DFT results

Calculations on NbMo5 in P-3m1 (wavelength: 633, thickness: 10) with DFT-r2SCAN yield a lowest plasma energy ħω_p over all polarisations of 7.97 eV, an Ep,mid/Ep,max of the three principal plasma energies of 0.99, a R at 633 nm of 59 %, a −ε1/ε2 at 633 nm of 0.02, a L* value of 82 and a CIELAB a* of -1.
Calculations on tantalum tetratelluride (TaTe4) in P4/mcc, no. 124 with r2SCAN+rVV10 yield a lowest plasma energy ħω_p over all polarisations of 2.01 eV, a fraction of incident solar radiation absorbed by a flat surface of 56 %, a −ε1/ε2 at 633 nm of 0.00, a R at 633 nm of 44 %, a visible light transmittance of a film 10 nm thick of 26 % and a reflectance difference between polarizations at 633 nm of 18 points.
Calculations on titanium(III) oxychloride (TiOCl) in Pmmn, no. 59 with DFT-r2SCAN yield a lowest plasma energy ħω_p over all polarisations of 0.21 eV, a fraction of incident solar radiation absorbed by a flat surface of 59 %, a −ε1/ε2 at 633 nm of 0.00, a R at 633 nm of 54 %, a visible light transmittance of a film 10 nm thick of 79 % and a reflectance difference between polarizations at 633 nm of 61 points.
Calculations on LiCu2Si in Fm-3m, no. 225 with DFT-r2SCAN yield a lowest plasma energy ħω_p over all polarisations of 7.76 eV, a fraction of incident solar radiation absorbed by a flat surface of 30 %, a −ε1/ε2 at 532 nm of 0.00, a R at 532 nm of 18 %, a visible light transmittance of a film 10 nm thick of 71 % and a reflectance difference between polarizations at 532 nm of 0 points.